{"formula": "Si(111) surface with each topmost Si atom bonded to one H atom", "case": "etch step (*Si)3SiBr + HF(g) → (*Si)2SiBrF + *SiH (HF breaking the Si-Si back bond), 1.15 nm² cell", "xc": "transition-state theory on RPBE//r2SCAN+rVV10", "remark": "r2SCAN+rVV10 missed its lab check on barriers; other bonds change too", "log10 of the rate of crossing the barrier in s⁻¹ (from the gas at 1 Torr, per free site, 25 °C)": -32.5, "log10 of the rate of crossing the barrier in s⁻¹ (from the gas at 1 Torr, per free site, 250 °C)": -17.4, "log10 of the rate of crossing the barrier in s⁻¹ (from the gas at 1 Torr, per free site, 600 °C)": -9.2}
{"formula": "otherwise H-terminated 4H-SiC(000-1) with bilayer steps", "case": "reaction SiHCl3(g) → SiCl3* + H* (dissociative adsorption) at two neighbouring atoms of a step's edge (bare Si and bare Si), 2.62 nm² cell", "xc": "transition-state theory on HSE06-D3(BJ)//r2SCAN+rVV10", "remark": "r2SCAN+rVV10 missed its lab check on barriers; a barrierless path may exist; a spin crossing wasn't calculated; a structure isn't fully relaxed; its electronic state is in doubt", "log10 of the rate of crossing the barrier in s⁻¹ (from the gas at 1 Torr, per free site, 1600 °C)": 4.3}
{"formula": "amorphous InGaZnO4 with 6.9 OH/nm²", "case": "reaction O-SiH2(NEt2)* + H2O → O-SiH2(OH)* + HNEt2 (co-reactant's ligand exchange; following O-H* + SiH2(NEt2)2 → O-SiH2(NEt2)* + HNEt2; the grafted Si is bonded to one O of the surface), 1.16 nm² cell", "xc": "transition-state theory on ωB97M-V//r2SCAN+rVV10", "remark": "r2SCAN+rVV10 missed its lab check on barriers; a lower path may exist; one patch of a glass that a learned potential made", "log10 of the rate of crossing the barrier in s⁻¹ (from the gas at 1 Torr, per free site, 100 °C)": -1.2, "log10 of the rate of crossing the barrier in s⁻¹ (from the gas at 1 Torr, per free site, 200 °C)": -0.7, "log10 of the rate of crossing the barrier in s⁻¹ (from the gas at 1 Torr, per free site, 300 °C)": -0.4, "log10 of the rate of crossing the barrier in s⁻¹ (from the gas at 1 Torr, per free site, 400 °C)": -0.2, "log10 of the rate constant of crossing the barrier in s⁻¹ (from the adsorbed state, 100 °C)": 0.0, "log10 of the rate constant of crossing the barrier in s⁻¹ (from the adsorbed state, 200 °C)": 2.5}
{"formula": "α-Al2O3(0001) slab with a fluorinated surface holding 15.3 F per nm²", "case": "ligand transfer F* + HCl → Cl* + HF, which hands Cl to a top Al atom (originally bonded to 3 O and 3 F), 1.37 nm² cell", "xc": "transition-state theory on r2SCAN+rVV10", "remark": "this method missed its lab check on barriers; a lower path may exist", "log10 of the rate of crossing the barrier in s⁻¹ (from the gas at 1 Torr, per free site, 150 °C)": -36.1, "log10 of the rate of crossing the barrier in s⁻¹ (from the gas at 1 Torr, per free site, 250 °C)": -28.7, "log10 of the rate of crossing the barrier in s⁻¹ (from the gas at 1 Torr, per free site, 350 °C)": -23.7, "log10 of the rate constant of crossing the barrier in s⁻¹ (from the adsorbed state, 150 °C)": -28.9}
{"formula": "(2×1) Ge(100) with Cl on every dimer atom, one each", "case": "etch step (*Ge)2(*GeCl)GeCl + HCl(g) → (*Ge)2GeCl2 + *GeHCl (HCl breaking the Ge-Ge dimer bond), 1.28 nm² cell", "xc": "transition-state theory on HSE06-D3(BJ)//r2SCAN+rVV10 with a ωB97M-V cluster correction", "remark": "r2SCAN+rVV10 missed its lab check on barriers", "log10 of the rate of crossing the barrier in s⁻¹ (from the gas at 1 Torr, per free site, 25 °C)": -23.8, "log10 of the rate of crossing the barrier in s⁻¹ (from the gas at 1 Torr, per free site, 250 °C)": -12.3, "log10 of the rate of crossing the barrier in s⁻¹ (from the gas at 1 Torr, per free site, 600 °C)": -6.1, "log10 of the rate constant of crossing the barrier in s⁻¹ (from the adsorbed state, 25 °C)": -17.1}
{"formula": "α-cristobalite SiO2(101) with 2.4 OSiMe3 and 2.4 OH per nm²", "case": "etch step (*O)Si(CH3)3 + FNO(g) → (*O)SiF(CH3)2 + CH3(NO)(g) (FNO replacing CH3), 1.63 nm² cell", "xc": "transition-state theory on HSE06-D3(BJ)//r2SCAN+rVV10", "remark": "r2SCAN+rVV10 missed its lab check on barriers; a lower path may exist", "log10 of the rate of crossing the barrier in s⁻¹ (from the gas at 1 Torr, per free site, 25 °C)": -24.3, "log10 of the rate of crossing the barrier in s⁻¹ (from the gas at 1 Torr, per free site, 250 °C)": -13.7, "log10 of the rate of crossing the barrier in s⁻¹ (from the gas at 1 Torr, per free site, 600 °C)": -7.8, "log10 of the rate constant of crossing the barrier in s⁻¹ (from the adsorbed state, 25 °C)": -15.4}
{"formula": "fluorinated β-Ga2O3(010) with 11.6×10¹⁴ F/cm²", "case": "ligand transfer F* + SiCl4 → Cl* + SiFCl3, which hands Cl to a top Ga atom (originally bonded to 3 F and 2 O), 1.37 nm² cell", "xc": "transition-state theory on ωB97M-V//r2SCAN+rVV10", "remark": "r2SCAN+rVV10 missed its lab check on barriers; the surface is metastable, as it has a lower form", "log10 of the rate of crossing the barrier in s⁻¹ (from the gas at 1 Torr, per free site, 150 °C)": 3.6, "log10 of the rate of crossing the barrier in s⁻¹ (from the gas at 1 Torr, per free site, 250 °C)": 3.0, "log10 of the rate of crossing the barrier in s⁻¹ (from the gas at 1 Torr, per free site, 350 °C)": 2.6, "log10 of the rate constant of crossing the barrier in s⁻¹ (from the adsorbed state, 150 °C)": 8.2, "log10 of the rate constant of crossing the barrier in s⁻¹ (from the adsorbed state, 250 °C)": 9.1, "log10 of the rate constant of crossing the barrier in s⁻¹ (from the adsorbed state, 350 °C)": 9.7}
{"formula": "am-HfO2 with 6.7 F per nm² of surface", "case": "ligand transfer F* + NbCl5 → Cl* + NbFCl4, which hands Cl to a top Hf atom (originally bonded to 5 F and 1 O), 1.19 nm² cell", "xc": "transition-state theory on r2SCAN+rVV10", "remark": "this method missed its lab check on barriers; a higher saddle may lie on the way; a lower path may exist; one patch of a glass that a learned potential made; the barrier may be largely the molecule's release from another site; the products lie above the transition state; the surface is metastable, as it has a lower form", "log10 of the rate of crossing the barrier in s⁻¹ (from the gas at 1 Torr, per free site, 350 °C)": 4.1, "log10 of the rate constant of crossing the barrier in s⁻¹ (from the adsorbed state, 150 °C)": 2.7, "log10 of the rate constant of crossing the barrier in s⁻¹ (from the adsorbed state, 250 °C)": 4.6, "log10 of the rate constant of crossing the barrier in s⁻¹ (from the adsorbed state, 350 °C)": 5.9}